DFT results

atomic O adsorbed on bare Co(0001) (coverage 1.19 per nm²) was studied in r²SCAN+rVV10, where its shortest O-Co bond length between adsorbate and surface equals 1.84 angstrom.